Relaxed structures from a DFT study of an As vacancy near the interface of Al2O3 on In-terminated InAs(001)

They can include metastable forms and reference structures, such as a clean host or a free molecule. Learned potentials proposed many of the starting structures, and made any amorphous part.

A periodic cell (Al62As39H2In48O104, charge -2, net moment 1 μB), relaxed in r2SCAN:
255
Lattice="12.2171 0 0 0 12.2171 0 -0.1269 -0.2775 28.9809" pbc="T T T"
In 3.293 5.466 0.02
In 2.695 0.181 0.325
In 6.315 8.76 0.506
In 11.951 9.032 0.494
In 6.166 3.007 0.619
In 8.95 6.142 0.56
In 9.252 11.836 0.639
As 1.382 4.21 1.433
As 4.443 7.342 1.639
As 1.453 10.591 1.782
As 10.741 1.356 1.9
As 4.402 1.504 1.86
As 7.405 10.622 1.983
As 7.551 4.594 2.13
As 10.633 7.427 2.076
In 3.001 8.985 3.223
In 2.848 3.027 3.334
In 0.069 5.813 3.259
In 9.164 2.95 3.392
In 9.05 9.063 3.414
In 5.898 12.17 3.448
In 5.9 6.064 3.494
In 0.019 12.081 3.46
As 1.492 7.461 4.797
As 7.562 1.427 4.873
As 4.389 4.473 4.929
As 10.701 4.453 4.913
As 7.503 7.578 4.94
As 4.44 10.517 4.877
As 10.612 10.581 4.912
As 1.472 1.451 4.95
In 6.008 2.95 6.398
In 9.094 6.024 6.387
In 12.139 8.975 6.367
In 2.976 12.09 6.442
In 12.133 2.923 6.508
In 2.944 6.031 6.492
In 6.016 9.091 6.487
In 9.069 12.11 6.451
As 4.518 1.406 7.94
As 7.517 4.52 7.883
As 1.434 10.525 7.895
As 10.571 1.416 7.986
As 1.419 4.496 7.999
As 4.523 7.526 7.992
As 10.579 7.547 7.959
As 7.538 10.609 8.006
In 12.138 12.049 9.448
In 2.991 2.955 9.479
In 9.017 3.023 9.45
In 12.054 5.986 9.527
In 3.006 9.088 9.482
In 6.016 -0.081 9.559
In 6.031 5.98 9.551
In 9.062 9.08 9.569
As 1.417 1.426 10.918
As 1.456 7.533 10.916
As 7.513 1.529 10.999
As 10.549 4.441 11.038
As 4.5 4.427 11.069
As 7.563 7.489 11.082
As 4.458 10.626 11.065
As 10.571 10.681 11.057
In -0.005 9.11 12.425
In 11.726 2.489 12.512
In 2.834 5.919 12.506
In 2.888 -0.004 12.551
In 9.351 0.409 12.585
In 6.02 9.064 12.57
In 6.048 2.947 12.696
In 9.066 5.927 12.674
As 7.626 10.799 13.808
As 1.274 4.217 13.902
As 10.84 7.478 13.898
As 4.313 7.534 13.993
As 1.185 10.839 14.038
As 4.488 1.332 14.199
As 7.635 4.332 14.318
In 9.236 9.212 15.104
In 9.093 1.867 15.336
In 3.139 3.211 15.446
In 2.82 9.364 15.43
In 0.031 5.873 15.495
In 5.83 5.923 15.572
H 8.21 7.804 15.585
In 5.946 11.748 15.676
In 11.582 12.002 15.94
O 7.224 1.182 16.027
O 4.676 10.047 16.163
O 10.978 9.902 16.25
O 4.043 4.923 16.397
O 10.987 5.162 16.861
O 6.36 7.532 16.861
O 1.442 6.631 16.956
O 1.205 0.061 17.232
Al 5.084 8.681 17.234
O 8.2 9.852 17.233
O 2.42 2.619 17.346
O 9.014 2.568 17.338
O 3.765 7.582 17.411
O 1.778 9.588 17.441
Al 3.072 5.967 17.465
Al 7.906 8.107 17.527
O 9.687 7.749 17.583
O 8.169 5.297 17.728
Al 9.786 5.976 17.724
Al 7.234 1.282 17.781
Al 10.768 9.157 17.811
Al 0.998 1.653 17.948
O 11.515 1.737 17.852
O 5.979 0.036 17.974
Al 1.408 8.012 18.082
Al 8.267 3.724 18.423
Al 1.84 11.108 18.357
O 8.651 0.428 18.482
Al 8.654 10.919 18.521
O 5.657 9.571 18.615
Al 9.989 1.721 18.702
O 6.764 2.764 18.683
O 12.018 8.402 18.844
O 10.42 10.619 18.789
O 2.651 4.897 18.943
Al 2.978 3.153 18.957
Al 5.069 11.187 18.991
O 3.39 11.418 18.971
O 7.525 7.7 19.267
O 5.55 5.098 19.406
O 9.977 5.883 19.472
O 2.25 7.418 19.488
O 1.648 2.131 19.613
O 9.228 3.044 19.802
Al 6.369 6.495 19.882
O 0.767 11.504 19.87
Al 5.857 3.52 20.014
O 8.031 10.191 19.954
O 4.276 2.636 20.069
Al 11.18 11.488 20.134
Al 6.561 9.132 20.181
O 10.601 0.911 20.309
O 0.191 6.126 20.341
Al 1.935 5.745 20.401
O 5.267 7.798 20.403
O 11.555 3.361 20.493
Al 11.088 4.999 20.487
Al 11.668 7.795 20.512
Al 3.55 7.907 20.543
Al 9.074 6.602 20.846
O 5.552 10.774 20.771
O 9.912 8.143 20.944
Al 0.864 2.806 21.035
O 7.462 6.081 21.24
Al 10.1 2.386 21.34
O 3.005 9.417 21.264
Al 1.538 -0.061 21.385
Al 8.934 9.713 21.42
O 3.137 6.481 21.506
O 10.606 10.525 21.517
O 3.296 0.096 21.619
Al 4.241 1.65 21.62
O 6.719 3.571 21.566
O 1.734 4.242 21.562
O 5.936 1.079 21.656
O 10.105 5.48 21.861
O 0.3 8.267 21.939
O 7.367 8.792 21.936
Al 4.09 10.666 21.928
O 0.834 1.4 22.094
Al 6.604 11.722 22.218
O 8.777 1.668 22.324
O 8.283 11.154 22.342
O 0.854 10.933 22.449
Al 1.657 9.328 22.482
Al 7.085 2.168 22.603
Al 7.103 5.135 22.7
O 3.839 2.7 22.921
O 10.977 2.976 22.94
O 5.306 5.155 23.003
Al 4.065 6.399 22.961
Al 11.429 10.766 23.079
O 4.842 7.907 23.231
O 5.371 10.941 23.176
Al 1.527 4.592 23.338
Al 8.99 0.196 23.431
O 0.145 5.613 23.414
Al 6.559 8.147 23.387
O 10.862 0.216 23.492
O 8.463 4.317 23.516
Al 12.079 1.701 23.634
Al 10.463 4.94 23.569
O 3.018 10.416 23.61
O 7.175 0.579 23.786
Al 0.02 7.433 23.773
O 1.788 8.24 23.828
Al 4.798 3.724 23.913
O 2.865 5.581 24.044
O 7.264 6.613 23.961
O 6.344 2.84 24.182
O 11.496 9.378 24.161
O 1.098 3.146 24.256
O 10.474 6.729 24.272
Al 4.273 11.324 24.447
O 8.954 11.348 24.947
O 6.601 9.084 24.964
Al 2.678 9.187 25.048
O 4.503 0.698 25.059
Al 8.354 3.628 25.124
O 0.641 0.907 25.225
Al 6.503 1.285 25.328
O 10.083 4.149 25.334
O 4.508 4.502 25.548
Al 7.508 10.477 25.524
Al 3.442 5.964 25.724
Al 7.329 6.398 25.749
O 0.374 7.527 25.67
O 3.555 7.771 25.79
O 4.236 10.162 25.778
O 8.19 2.012 25.9
Al 1.33 2.468 25.861
Al 11.995 9.278 25.883
Al 10.461 6.904 26.003
O 1.447 10.156 25.997
Al 5.208 8.443 26.145
O 7.269 4.624 26.159
O 6.468 11.741 26.22
O 11.4 10.927 26.411
Al 0.696 11.787 26.403
O 5.821 6.849 26.487
O 8.754 7.107 26.48
Al 9.719 11.184 26.55
Al 4.118 1.39 26.639
O 5.66 2.244 26.718
O 2.774 2.373 26.741
Al 5.678 4.039 26.77
Al 10.92 4.042 26.859
O 10.736 8.445 26.915
O 8.441 9.973 26.924
O 0.199 3.137 27.005
O 2.311 5.656 27.051
O 11.417 5.724 27.052
Al 0.775 6.609 27.147
Al 5.136 10.975 27.115
Al 8.739 1.801 27.609
O 4.067 -0.034 27.749
O 9.518 0.224 27.706
Al 9.11 8.573 27.748
O 5.534 9.387 27.708
O 10.078 2.908 27.93
O 0.972 0.36 27.985
H 9.134 5.053 28.077
O 5.031 4.275 28.397
O 0.971 7.598 28.522
O 7.558 1.622 28.847
In 11.968 2.061 28.81
O 8.02 7.741 28.917
O 10.024 9.747 28.962

A periodic cell (Al62As39H2In48O104, charge -1), relaxed in r2SCAN:
255
Lattice="12.2171 0 0 0 12.2171 0 -0.1269 -0.2775 28.9809" pbc="T T T"
In 3.289 5.454 0.015
O 10.123 10.029 0
In 2.694 0.176 0.32
In 8.934 6.136 0.549
In 6.299 8.751 0.501
In 11.933 9.032 0.46
In 6.163 2.988 0.6
In 9.211 11.848 0.626
As 1.368 4.211 1.431
As 4.421 7.34 1.635
As 1.431 10.589 1.768
As 10.71 1.356 1.896
As 4.39 1.507 1.856
As 7.381 10.618 1.983
As 7.529 4.588 2.119
As 10.62 7.427 2.057
In 0.053 5.819 3.238
In 2.974 8.986 3.207
In 2.834 3.031 3.321
In 9.144 2.955 3.38
In 9.035 9.055 3.389
In -0.008 12.078 3.436
In 5.869 12.166 3.438
In 5.88 6.062 3.478
As 1.464 7.47 4.795
As 7.529 1.434 4.863
As 1.439 1.458 4.926
As 4.365 4.482 4.927
As 10.677 4.467 4.898
As 7.479 7.58 4.926
As 4.403 10.522 4.874
As 10.585 10.579 4.897
In 5.985 2.962 6.383
In 9.062 6.023 6.365
In 12.115 8.99 6.355
In 2.923 12.096 6.415
In 9.023 12.097 6.418
In 12.115 2.94 6.473
In 2.92 6.045 6.48
In 5.991 9.097 6.464
As 4.467 1.416 7.908
As 10.546 1.416 7.935
As 7.509 4.51 7.885
As 10.524 7.576 7.939
As 1.385 10.556 7.906
As 1.382 4.509 7.995
As 4.497 7.542 7.98
As 7.499 10.618 8.001
In 8.981 2.942 9.417
In 2.989 2.983 9.445
In 12.025 12.045 9.438
In 5.953 -0.07 9.522
In 6.011 5.986 9.515
In 12.018 6.041 9.476
In 2.975 9.11 9.455
In 9.029 9.111 9.573
As 1.43 1.369 10.894
As 1.408 7.573 10.89
As 7.423 1.537 10.978
As 4.479 4.45 11.05
As 10.415 4.519 10.994
As 7.533 7.488 11.058
As 4.412 10.649 11.053
As 10.491 10.728 11.101
In 0.055 3.155 12.167
In 2.893 6.039 12.44
In -0.024 9.167 12.412
In 5.95 9.034 12.518
In 2.898 -0.013 12.63
In 9.064 0.308 12.649
In 6.059 3.027 12.706
In 8.938 5.956 12.765
As 10.832 7.474 13.833
As 7.545 10.651 13.852
As 1.426 4.392 14.005
As 4.276 7.586 14.015
As 1.15 10.859 14.064
As 4.548 1.34 14.202
As 7.593 4.348 14.404
In 9.261 9.158 15.137
In 9.305 1.562 15.36
In 3.236 3.18 15.496
In -0.007 5.983 15.522
In 2.787 9.389 15.461
In 5.805 5.964 15.551
H 8.263 7.731 15.624
In 5.952 11.713 15.709
O 7.356 1.048 15.978
In 11.582 11.912 16.032
O 4.652 10.052 16.173
O 11.034 9.795 16.258
O 4.035 4.945 16.395
O 6.362 7.56 16.831
O 11.014 5.165 16.872
O 1.442 6.662 16.961
Al 5.086 8.691 17.241
O 8.242 9.831 17.224
O 1.206 0.063 17.258
O 9.02 2.503 17.289
O 2.446 2.617 17.357
O 3.771 7.589 17.402
Al 3.069 5.98 17.482
Al 7.916 8.084 17.528
O 1.786 9.602 17.468
O 9.7 7.727 17.618
Al 7.303 1.271 17.732
O 8.196 5.273 17.701
Al 9.802 5.958 17.744
Al 10.782 9.124 17.843
O 6.004 0.047 17.934
O 11.541 1.798 17.872
Al 1.013 1.665 17.965
Al 1.415 8.025 18.109
Al 8.294 3.692 18.37
Al 1.863 11.122 18.388
O 8.678 0.407 18.496
Al 8.683 10.9 18.521
O 6.783 2.747 18.634
O 5.684 9.588 18.605
Al 10.014 1.707 18.705
O 10.454 10.616 18.781
O 2.656 4.897 18.947
O 12.035 8.397 18.88
Al 2.997 3.157 18.974
Al 5.102 11.207 18.986
O 3.423 11.44 18.965
O 7.517 7.685 19.255
O 5.57 5.084 19.39
O 9.979 5.857 19.489
O 2.273 7.407 19.488
O 1.668 2.136 19.624
O 9.242 3.025 19.769
Al 6.37 6.484 19.89
O 8.056 10.167 19.946
O 0.789 11.5 19.89
Al 5.893 3.501 19.988
O 4.304 2.63 20.062
Al 11.199 11.476 20.146
Al 6.572 9.125 20.176
O 10.624 0.9 20.312
Al 1.943 5.739 20.413
O 0.2 6.125 20.356
O 5.271 7.799 20.391
O 11.56 3.354 20.507
Al 11.103 4.993 20.506
Al 11.677 7.79 20.544
Al 3.557 7.903 20.561
O 5.571 10.779 20.764
Al 9.084 6.583 20.864
Al 0.872 2.8 21.045
O 9.919 8.127 20.956
O 7.465 6.082 21.248
Al 10.11 2.377 21.336
O 3.01 9.418 21.267
Al 1.548 -0.065 21.412
Al 8.94 9.701 21.426
O 3.143 6.476 21.514
O 10.617 10.508 21.521
O 3.307 0.094 21.623
Al 4.253 1.651 21.619
O 6.736 3.565 21.551
O 1.739 4.239 21.569
O 5.945 1.077 21.656
O 10.114 5.469 21.877
O 7.37 8.787 21.933
Al 4.105 10.668 21.917
O 0.315 8.264 21.963
O 0.842 1.398 22.106
Al 6.614 11.723 22.222
O 8.784 1.66 22.312
O 8.29 11.149 22.337
Al 1.675 9.33 22.508
O 0.857 10.928 22.467
Al 7.096 2.169 22.6
Al 7.107 5.127 22.703
O 3.837 2.698 22.918
O 10.98 2.967 22.947
O 5.312 5.145 23.002
Al 4.073 6.39 22.968
Al 11.431 10.756 23.089
O 4.848 7.9 23.224
O 5.375 10.939 23.172
Al 1.531 4.585 23.346
Al 8.997 0.192 23.426
O 0.149 5.607 23.424
Al 6.565 8.14 23.386
O 10.867 0.208 23.493
O 8.461 4.302 23.518
Al 12.08 1.695 23.642
Al 10.475 4.933 23.584
O 3.021 10.407 23.613
O 7.184 0.576 23.784
Al 0.026 7.428 23.786
Al 4.799 3.716 23.913
O 1.793 8.235 23.852
O 2.868 5.575 24.046
O 7.269 6.607 23.966
O 6.341 2.831 24.179
O 11.495 9.37 24.177
O 1.1 3.142 24.266
O 10.48 6.722 24.286
Al 4.275 11.32 24.444
O 8.959 11.342 24.941
O 6.604 9.08 24.963
O 4.506 0.694 25.06
Al 8.358 3.623 25.128
Al 2.688 9.184 25.065
O 0.643 0.901 25.233
Al 6.503 1.281 25.324
O 10.088 4.142 25.337
O 4.511 4.502 25.549
Al 7.511 10.475 25.519
Al 3.436 5.957 25.725
O 0.365 7.518 25.687
Al 7.342 6.397 25.754
O 3.567 7.762 25.798
O 4.239 10.159 25.777
O 8.188 2.009 25.902
Al 1.33 2.463 25.87
Al 12 9.274 25.896
Al 10.474 6.906 26.017
O 1.452 10.15 26.013
Al 5.22 8.436 26.15
O 7.275 4.621 26.161
O 6.472 11.739 26.218
O 11.402 10.921 26.42
Al 0.697 11.782 26.41
O 5.842 6.851 26.505
O 8.765 7.111 26.488
Al 9.721 11.184 26.544
Al 4.12 1.389 26.639
O 5.664 2.243 26.723
O 2.775 2.369 26.751
Al 5.681 4.041 26.769
Al 10.919 4.037 26.865
O 8.445 9.972 26.92
O 0.196 3.128 27.015
O 10.748 8.443 26.952
O 2.309 5.646 27.054
O 11.415 5.717 27.07
Al 5.138 10.974 27.112
Al 0.775 6.597 27.162
Al 8.737 1.795 27.607
O 9.527 0.225 27.701
O 5.535 9.388 27.709
O 4.069 -0.036 27.751
Al 9.102 8.574 27.755
O 10.07 2.908 27.936
O 0.966 0.357 27.994
H 9.11 5.035 28.073
O 5.03 4.27 28.397
O 0.976 7.58 28.542
In 11.952 2.048 28.809
O 7.564 1.591 28.854
O 8.008 7.74 28.922

A periodic cell (Al62As39H2In48O104, charge -1), relaxed in r2SCAN:
255
Lattice="12.2171 0 0 0 12.2171 0 -0.1269 -0.2775 28.9809" pbc="T T T"
In 3.296 5.445 0.023
In 2.698 0.173 0.327
In 6.323 8.754 0.515
In 11.956 9.014 0.515
In 6.166 2.998 0.628
In 8.955 6.131 0.561
In 9.273 11.811 0.643
As 1.386 4.195 1.438
As 4.448 7.33 1.632
As 1.462 10.581 1.781
As 10.755 1.337 1.902
As 4.402 1.496 1.863
As 7.422 10.609 1.987
As 7.556 4.589 2.127
As 10.627 7.415 2.09
In 3.014 8.977 3.211
In 2.852 3.017 3.341
In 0.073 5.799 3.254
In 9.177 2.943 3.372
In 9.051 9.049 3.437
In 5.913 12.167 3.436
In 5.907 6.062 3.488
In 0.047 12.077 3.464
As 1.498 7.458 4.776
As 7.58 1.428 4.854
As 10.709 4.432 4.905
As 4.401 4.469 4.925
As 4.46 10.508 4.857
As 10.625 10.588 4.904
As 1.492 1.44 4.973
As 7.497 7.564 4.96
In 12.16 8.984 6.339
In 6.039 2.957 6.374
In 9.096 5.991 6.374
In 3.03 12.081 6.438
In 9.088 12.122 6.435
In 12.129 2.906 6.513
In 2.946 6.034 6.466
In 6.004 9.091 6.495
As 4.604 1.386 7.932
As 7.524 4.503 7.904
As 10.568 7.564 7.898
As 1.49 10.503 7.871
As 10.566 1.41 8.01
As 1.427 4.499 7.972
As 4.496 7.528 7.999
As 7.546 10.629 7.981
In 3.054 2.958 9.382
In 12.048 6.024 9.444
In 12.172 12.008 9.389
In 8.988 2.99 9.496
In 6.028 5.996 9.527
In 2.996 9.075 9.525
In 9.039 9.068 9.507
In 6.114 -0.054 9.601
As 1.458 1.459 10.795
As 1.391 7.52 10.937
As 4.498 4.421 11.032
As 10.512 4.548 10.975
As 10.626 10.591 10.979
As 7.505 7.547 11.061
As 4.534 10.615 11.059
As 7.638 1.449 11.184
In 11.804 2.638 12.313
In 2.901 -0.008 12.389
In 9.92 0.537 12.389
In 2.757 5.854 12.447
In 12.081 8.994 12.497
In 9.028 6.015 12.62
In 6.067 3.007 12.672
In 5.939 9.007 12.662
H 7.072 9.772 13.829
As 1.168 4.255 13.905
As 4.161 7.501 13.949
As 1.319 10.752 13.893
As 4.332 1.444 14.092
As 10.59 7.535 14.108
As 7.388 4.642 14.304
As 9.595 0.126 14.949
In 9.222 9.712 15.033
In 8.673 2.559 15.33
In 2.833 9.319 15.397
In 3.018 3.284 15.47
In -0.001 5.935 15.54
In 5.555 6.1 15.696
In 11.959 11.682 15.775
In 5.416 -0.044 15.951
O 6.942 1.389 16.076
O 4.693 10.142 16.101
O 11.275 9.748 16.281
O 3.937 4.865 16.506
O 6.703 7.863 16.473
O 1.547 6.706 16.908
O 11.025 5.179 16.959
Al 5.289 8.773 17.088
O 8.386 9.893 17.209
O 1.188 0.005 17.258
O 2.383 2.529 17.338
O 4.274 7.355 17.281
O 8.863 2.602 17.43
O 9.668 7.732 17.51
O 1.9 9.541 17.481
Al 3.118 6.025 17.627
Al 7.963 8.21 17.622
Al 7.231 1.374 17.818
O 11.467 1.761 17.816
Al 9.782 5.974 17.784
Al 10.762 9.146 17.798
O 8.163 5.316 17.884
Al 0.932 1.619 17.951
O 5.916 0.142 18.064
Al 1.335 8.007 18.077
Al 1.865 11.072 18.394
O 8.613 0.459 18.519
Al 8.718 10.966 18.538
Al 8.216 3.752 18.586
O 5.73 9.619 18.552
Al 9.974 1.735 18.701
O 6.722 2.797 18.801
O 10.465 10.63 18.779
Al 2.952 3.07 18.941
O 11.999 8.376 18.873
O 3.416 11.446 18.947
O 2.62 4.805 18.975
Al 5.083 11.191 19.044
O 2.462 7.311 19.247
O 7.458 7.717 19.234
O 5.468 5.129 19.486
O 10.059 5.974 19.528
O 1.621 2.064 19.614
O 9.26 3.064 19.862
Al 6.361 6.5 19.908
O 8.062 10.166 19.923
O 0.793 11.471 19.886
O 4.233 2.605 20.094
Al 5.776 3.543 20.081
Al 11.204 11.484 20.144
Al 6.559 9.145 20.184
O 10.616 0.907 20.304
O 0.263 6.12 20.33
Al 1.968 5.638 20.431
O 5.271 7.828 20.4
O 11.59 3.349 20.507
Al 11.148 4.988 20.491
Al 11.629 7.749 20.528
Al 3.557 7.891 20.497
O 5.548 10.732 20.776
Al 9.118 6.56 20.946
O 9.89 8.133 20.994
Al 0.883 2.762 21.053
O 7.482 6.069 21.238
O 2.973 9.392 21.213
Al 1.553 -0.092 21.409
Al 10.125 2.371 21.368
Al 8.933 9.711 21.427
O 3.097 6.507 21.488
O 10.61 10.516 21.513
O 3.31 0.048 21.627
Al 4.236 1.61 21.64
O 6.701 3.577 21.593
O 1.755 4.196 21.598
O 5.94 1.064 21.659
O 10.162 5.439 21.881
O 0.292 8.239 21.922
O 7.361 8.794 21.928
Al 4.087 10.602 21.953
O 0.849 1.365 22.117
O 8.784 1.662 22.338
O 8.284 11.155 22.33
Al 6.607 11.725 22.256
Al 1.643 9.292 22.462
O 0.855 10.902 22.459
Al 7.089 2.162 22.608
Al 7.087 5.129 22.714
O 3.844 2.676 22.928
O 10.997 2.949 22.957
O 5.281 5.159 22.992
Al 4.037 6.409 22.956
Al 11.428 10.742 23.085
O 4.829 7.917 23.187
O 5.377 10.916 23.183
Al 8.996 0.184 23.44
Al 1.537 4.562 23.373
O 0.157 5.585 23.429
Al 6.545 8.148 23.379
O 10.866 0.193 23.497
O 8.464 4.317 23.517
Al 10.49 4.904 23.598
O 3.035 10.374 23.587
Al 12.092 1.672 23.659
O 7.174 0.566 23.788
Al 0.027 7.406 23.792
O 1.794 8.209 23.804
Al 4.798 3.714 23.911
O 7.245 6.607 23.947
O 2.869 5.572 24.049
O 6.348 2.831 24.181
O 11.496 9.345 24.154
O 1.108 3.118 24.279
O 10.481 6.7 24.274
Al 4.27 11.304 24.451
O 8.949 11.323 24.943
O 6.59 9.064 24.963
Al 2.665 9.162 25.039
O 4.489 0.681 25.053
Al 8.351 3.613 25.123
O 0.641 0.886 25.237
Al 6.504 1.27 25.334
O 10.086 4.124 25.337
O 4.506 4.473 25.545
Al 7.502 10.455 25.529
Al 3.467 5.952 25.734
Al 7.308 6.379 25.74
O 0.399 7.52 25.668
O 3.548 7.76 25.773
O 4.225 10.146 25.78
O 8.191 1.995 25.897
Al 1.333 2.445 25.887
Al 11.99 9.255 25.882
Al 10.436 6.875 26.005
O 1.442 10.141 25.977
Al 5.195 8.43 26.148
O 7.263 4.608 26.153
O 6.46 11.722 26.212
O 11.395 10.903 26.405
Al 0.692 11.762 26.41
O 5.782 6.816 26.456
O 8.731 7.088 26.468
Al 4.117 1.369 26.64
Al 9.715 11.164 26.552
O 5.66 2.22 26.712
O 2.776 2.354 26.765
Al 5.676 4.013 26.77
Al 10.919 4.025 26.87
O 10.723 8.418 26.894
O 8.435 9.955 26.926
O 0.199 3.123 27.018
O 11.421 5.71 27.037
O 2.324 5.647 27.054
Al 0.781 6.595 27.144
Al 5.133 10.955 27.117
Al 8.737 1.784 27.612
O 9.513 0.205 27.706
Al 9.111 8.557 27.747
O 5.536 9.365 27.704
O 4.069 -0.052 27.751
O 10.076 2.89 27.933
O 0.971 0.339 27.986
H 9.166 5.054 28.075
O 5.033 4.257 28.394
O 0.962 7.586 28.519
O 7.551 1.614 28.843
In 11.969 2.043 28.818
O 8.019 7.724 28.909
O 10.037 9.727 28.947
